{"formula": "N", "sg": "P21", "case": "at 4 GPa", "measured": "N (solid) at ambient pressure: bulk modulus 1.2 GPa (solid, below room temperature)", "xc": "optB88-vdW", "bulk modulus K [GPa]": 28}
{"formula": "Ce2Rh3Al", "sg": "R-3m", "xc": "PBEsol", "bulk modulus K [GPa]": 148}
{"formula": "CaMgSb", "sg": "I4/mmm, No. 139", "xc": "PET-OMat-S (machine-learned potential)", "bulk modulus K [GPa]": 42}
{"formula": "FrCrTe2", "sg": "R-3m, No. 166", "xc": "HSE06", "bulk modulus K [GPa]": 33}
{"formula": "MnSnCl6", "sg": "P312, No. 149", "xc": "MACE-MPA-0 (machine-learned potential)", "remark": "not the ground state", "bulk modulus K [GPa]": 30}
{"formula": "YPd2Zn3", "sg": "P6/mmm, No. 191", "xc": "PET-OMAD-S (machine-learned potential)", "bulk modulus K [GPa]": 116}
{"formula": "MgMnCu4Al2", "sg": "P4/mmm, No. 123", "xc": "PET-OMat-S (machine-learned potential)", "remark": "not the ground state", "bulk modulus K [GPa]": 107}
{"formula": "strontium nickelate", "sg": "P6_3mc, No. 186", "xc": "PBEsol", "bulk modulus K [GPa]": 83}
{"formula": "FeSi2", "sg": "Cmce", "measured": "bulk modulus 243.5 GPa", "xc": "MACE-MPA-0 (machine-learned potential)", "bulk modulus K [GPa]": 157}
{"formula": "PtPdTe3Se", "sg": "P3m1", "xc": "PET-OMAD-S (machine-learned potential)", "bulk modulus K [GPa]": 68}
{"formula": "Nb2PtSi2", "sg": "Immm", "xc": "PET-OMat-S (machine-learned potential)", "bulk modulus K [GPa]": 201}
{"formula": "CsRb2Ag3BiSb", "sg": "R3m, No. 160", "xc": "PET-OMat-S (machine-learned potential)", "bulk modulus K [GPa]": 15}
{"formula": "SrSn2Sb2", "sg": "R-3m, No. 166", "xc": "MACE-MPA-0 (machine-learned potential)", "bulk modulus K [GPa]": 37}
{"formula": "Co3Pd2Ni3", "sg": "P3m1, No. 156", "xc": "MACE-MPA-0 (machine-learned potential)", "bulk modulus K [GPa]": 192}
{"formula": "Al2MoO6", "sg": "P-31m, No. 162", "xc": "PET-OMat-S+D3(BJ) (machine-learned potential)", "bulk modulus K [GPa]": 236}
{"formula": "NbRh3", "sg": "P6_3/mmc, No. 194", "xc": "HSE06", "bulk modulus K [GPa]": 288}
{"formula": "TiCoGe", "sg": "P63/mmc", "xc": "MACE-MPA-0 (machine-learned potential)", "bulk modulus K [GPa]": 172}
{"formula": "AuCd5Ga4", "sg": "R-3m", "xc": "PBEsol", "bulk modulus K [GPa]": 62}
{"formula": "LaMnOTe2", "sg": "C2/m, No. 12", "xc": "PET-OMat-S (machine-learned potential)", "bulk modulus K [GPa]": 59}
{"formula": "SrGaAlS4", "sg": "P4/nbm, No. 125", "xc": "PBEsol", "bulk modulus K [GPa]": 39}
{"formula": "TiV5C4", "sg": "P4/m, No. 83", "xc": "PBEsol", "bulk modulus K [GPa]": 291}
{"formula": "BaAu2SiSe4", "sg": "I222, No. 23", "xc": "PBEsol", "bulk modulus K [GPa]": 33}
{"formula": "Cs2NaZnF6", "sg": "Fm-3m, No. 225", "xc": "PBEsol", "bulk modulus K [GPa]": 40}
{"formula": "MgV2O4", "sg": "Fd-3m", "case": "on the lattice of MgCo2O4", "xc": "PET-OMat-S (machine-learned potential)", "bulk modulus K [GPa]": 278}